When calcium copper aluminum silicide (Ca₃CuAl₃Si₂) in P6̄2m is calculated with r2SCAN meta-GGA, the resistivity at 300 K is 47 μΩ cm.